We ran optB86b-vdW on r2SCAN geometries on Zr impurity in moly disilicide (#139) (element-rich limits at μ$_i$ = μ$_i$(pure element) or where a vacancy formation energy reaches zero, other compounds neglected) (remark: the same calculation in r2SCAN missed its lab check; may not be converged with the cell's size; this route is in doubt) and found that its equilibrium activation energy for diffusion by the Mo vacancy mechanism, relative to its most stable site (Mo-rich limit) is 9.27 eV and its equilibrium activation energy Q for diffusion via Mo vacancies in the Si-rich limit, measured from its lowest-energy site is 7.89 eV.
When Cd impurity in trimolybdenum silicide (#223) (element-rich limits at μ$_i$ = μ$_i$(pure element) or where a vacancy formation energy reaches zero, other compounds neglected) is calculated with r2SCAN (remark: this method missed its lab check; this route is in doubt), the equilibrium activation energy for diffusion by the Mo vacancy mechanism, relative to its most stable site (Mo-rich limit) is 6.25 eV and the equilibrium activation energy Q for diffusion via Mo vacancies in the Si-rich limit, measured from its lowest-energy site is 4.04 eV.